Simulation summary

compound, case, theory, remark, result
"anatase TiO2:Zn (2 Zn replacing Ti, 2 O vacancies, 8-formula-unit cell)", "most favorable arrangement found, P21 symmetry, no external stress, a ≤ b in the ideal anatase frame", PBEsol on r2SCAN+rVV10 geometries, not checked against measurements; the anatase cell is probably only metastable; the anatase cell is partly reconstructed, "average titanium Born charge along a 5.24 e; avg. Ti Born effective charge (BEC, bb component) 5.20 e; average Born effective charge of Ti along the c axis 5.33 e; average zinc Born charge along a 2.44 e; avg. Zn Born effective charge (BEC, bb component) 2.35 e; average Born effective charge of Zn along the c axis 2.56 e"
perovskite (SrTiO3)_8 containing 4 substitutional Ba at Sr positions, "one quasi-random cell, (001) film at +1% biaxial strain, space group Ama2, pseudocubic axes a ≤ b", PBEsol on r2SCAN+rVV10 geometries, not checked against measurements; for one orientation of the dopants, "average titanium Born charge along a 6.21 e; avg. Ti Born effective charge (BEC, bb component) 6.21 e; average Born effective charge of Ti along the c axis 7.06 e; average oxygen Born charge along a -2.97 e; avg. O Born effective charge (BEC, bb component) -2.97 e; average Born effective charge of O along the c axis -3.24 e"
perovskite SrTiO3 with 1 Zr for Ti in 4 formula units, "(001) film clamped to the lattice of SrRuO3, space group P4, pseudocubic axes a ≤ b", PBEsol on r2SCAN+rVV10 geometries, not checked against measurements; functionals give different space groups; for one orientation of the dopants, "average titanium Born charge along a 6.90 e; avg. Ti Born effective charge (BEC, bb component) 6.90 e; average Born effective charge of Ti along the c axis 6.11 e; average oxygen Born charge along a -3.10 e; avg. O Born effective charge (BEC, bb component) -3.10 e; average Born effective charge of O along the c axis -2.95 e"
Y/F co-substituted rutile TiO2 (1 Ti-site Y and 1 O-site F per 16 f.u.), "lowest-energy arrangement identified, zero stress, space group Cm (No. 8), axes of the ideal rutile cell with a ≤ b", PBEsol on r2SCAN+rVV10 geometries, not checked against measurements; the rutile cell can't hold a distortion that may lower it, "average titanium Born charge along a 6.03 e; avg. Ti Born effective charge (BEC, bb component) 6.03 e; average Born effective charge of Ti along the c axis 7.36 e; average yttrium Born charge along a 4.37 e; avg. Y Born effective charge (BEC, bb component) 4.37 e; average Born effective charge of Y along the c axis 4.85 e"
anatase TiO2 with 1 Sb for Ti and 1 N for O in 8 formula units, "lowest arrangement found, stress-free, space group Cm, the ideal anatase cell's axes a ≤ b", PBEsol on r2SCAN+rVV10 geometries, not checked against measurements, "average titanium Born charge along a 6.17 e; avg. Ti Born effective charge (BEC, bb component) 6.27 e; average Born effective charge of Ti along the c axis 5.63 e; average antimony Born charge along a 5.46 e; avg. Sb Born effective charge (BEC, bb component) 5.70 e; average Born effective charge of Sb along the c axis 5.32 e"
"TiO2 in the rutile structure with Ti partially replaced by Mg and Ta (1 and 2, respectively, in 16 formula units)", "lowest-energy arrangement identified, zero stress, space group Cm (No. 8), axes of the ideal rutile cell with a ≤ b", PBEsol on r2SCAN+rVV10 geometries, not checked against measurements; the rutile cell can't hold a distortion that may lower it, "average titanium Born charge along a 6.01 e; avg. Ti Born effective charge (BEC, bb component) 6.01 e; average Born effective charge of Ti along the c axis 7.44 e; average tantalum Born charge along a 7.60 e; avg. Ta Born effective charge (BEC, bb component) 7.60 e; average Born effective charge of Ta along the c axis 8.18 e"
anatase-structured TiO2, "(001) film at +3% biaxial strain, space group P41212, the ideal anatase cell's axes a ≤ b", PBEsol on r2SCAN+rVV10 geometries, not checked against measurements, "average titanium Born charge along a 6.25 e; avg. Ti Born effective charge (BEC, bb component) 6.25 e; average Born effective charge of Ti along the c axis 5.89 e; average oxygen Born charge along a -3.13 e; avg. O Born effective charge (BEC, bb component) -3.13 e; average Born effective charge of O along the c axis -2.94 e"
anatase TiO2 with 1 Ba for Ti and 2 Ta for Ti in 8 formula units, "lowest arrangement found, stress-free, space group P2, the ideal anatase cell's axes a ≤ b", PBEsol on r2SCAN+rVV10 geometries, not checked against measurements, "average titanium Born charge along a 5.80 e; avg. Ti Born effective charge (BEC, bb component) 5.80 e; average Born effective charge of Ti along the c axis 5.12 e; average tantalum Born charge along a 7.39 e; avg. Ta Born effective charge (BEC, bb component) 7.39 e; average Born effective charge of Ta along the c axis 6.62 e"
anatase cell of 8 TiO2 units with 1 In and 1 Ta occupying Ti positions, "lowest-energy config. found, stress = 0, SG P-42m, ideal anatase axes, a ≤ b", PBEsol on r2SCAN+rVV10 geometries, not checked against measurements; its symmetry isn't settled, "average titanium Born charge along a 6.60 e; avg. Ti Born effective charge (BEC, bb component) 6.60 e; average Born effective charge of Ti along the c axis 5.35 e; average indium Born charge along a 3.70 e; avg. In Born effective charge (BEC, bb component) 3.70 e; average Born effective charge of In along the c axis 4.10 e"
anatase TiO2 with 1 Sn for Ti in 8 formula units, "(101) film at +2% biaxial strain, space group Cm, the ideal anatase cell's axes", PBEsol on r2SCAN+rVV10 geometries, not checked against measurements, "average titanium Born charge along a 6.49 e; avg. Ti Born effective charge (BEC, bb component) 6.10 e; average Born effective charge of Ti along the c axis 5.49 e; average tin Born charge along a 4.74 e; avg. Sn Born effective charge (BEC, bb component) 4.74 e; average Born effective charge of Sn along the c axis 4.80 e"
superlattice of alternating rutile TiO2 and SiO2 layers in the (001) orientation, "alternating 2 and 2 cation layers, zero stress, space group P-421m, ideal rutile axes with a ≤ b", PBEsol on r2SCAN+rVV10 geometries, not checked against measurements, "average titanium Born charge along a 6.11 e; avg. Ti Born effective charge (BEC, bb component) 6.11 e; average Born effective charge of Ti along the c axis 6.16 e; average silicon Born charge along a 4.04 e; avg. Si Born effective charge (BEC, bb component) 4.04 e; average Born effective charge of Si along the c axis 5.13 e"
superlattice of alternating rutile TiO2 and SiO2 layers in the (001) orientation, "1 and 3 cation planes in turn, stress-free, space group Cmmm, the ideal rutile cell's axes a ≤ b", PBEsol on r2SCAN+rVV10 geometries, not checked against measurements, "average titanium Born charge along a 5.17 e; avg. Ti Born effective charge (BEC, bb component) 5.17 e; average Born effective charge of Ti along the c axis 6.06 e; average silicon Born charge along a 4.08 e; avg. Si Born effective charge (BEC, bb component) 4.08 e; average Born effective charge of Si along the c axis 4.45 e"
rutile-type TiO2 with 2 substitutional Al on the Ti sublattice and 2 interstitial Li per 8-formula-unit cell, "lowest-energy configuration found, relaxed to zero stress, space group C2, parent rutile axes with a ≤ b", PBEsol on r2SCAN+rVV10 geometries, not checked against measurements, "average titanium Born charge along a 4.88 e; avg. Ti Born effective charge (BEC, bb component) 5.08 e; average Born effective charge of Ti along the c axis 6.37 e; average aluminum Born charge along a 3.34 e; avg. Al Born effective charge (BEC, bb component) 3.52 e; average Born effective charge of Al along the c axis 3.88 e"
Y/Cl co-substituted rutile TiO2 (1 Ti-site Y and 1 O-site Cl per 8 f.u.), "lowest-energy arrangement identified, zero stress, space group Cm (No. 8), axes of the ideal rutile cell with a ≤ b", PBEsol on r2SCAN+rVV10 geometries, not checked against measurements; its symmetry isn't settled, "average titanium Born charge along a 5.44 e; avg. Ti Born effective charge (BEC, bb component) 5.45 e; average Born effective charge of Ti along the c axis 6.28 e; average yttrium Born charge along a 4.26 e; avg. Y Born effective charge (BEC, bb component) 4.26 e; average Born effective charge of Y along the c axis 5.54 e"
rutile-type TiO2 with 1 substitutional Ba on the Ti sublattice and 2 interstitial H per 8-formula-unit cell, "lowest-energy arrangement identified, zero stress, space group Cm (No. 8), axes of the ideal rutile cell with a ≤ b", PBEsol on r2SCAN+rVV10 geometries, not checked against measurements; the rutile cell is partly reconstructed, "average titanium Born charge along a 5.16 e; avg. Ti Born effective charge (BEC, bb component) 5.50 e; average Born effective charge of Ti along the c axis 5.96 e; average barium Born charge along a 2.64 e; avg. Ba Born effective charge (BEC, bb component) 2.98 e; average Born effective charge of Ba along the c axis 3.02 e"
rutile-type TiO2 with 2 substitutional B on the Ti sublattice and 1 vacancy on the O sublattice per 12-formula-unit cell, "lowest-energy configuration found, relaxed to zero stress, space group P1, parent rutile axes with a ≤ b", PBEsol on r2SCAN+rVV10 geometries, not checked against measurements; the rutile cell is partly reconstructed; the rutile cell can't hold a distortion that may lower it, "average titanium Born charge along a 5.67 e; avg. Ti Born effective charge (BEC, bb component) 5.82 e; average Born effective charge of Ti along the c axis 6.36 e; average boron Born charge along a 2.92 e; avg. B Born effective charge (BEC, bb component) 1.95 e; average Born effective charge of B along the c axis 3.66 e"